First-principles data

Compound & Space group & System & Functional & Remark & Emission width at 300 K (electron capture at charge 0) [eV] \\
\hline
Ga5P3Se3 & #25 & Se_Ga center, site 2h at 0.5 0.16 0.5 & r2SCAN with HSE06 band edges & further charges may be stable & 0.38 \\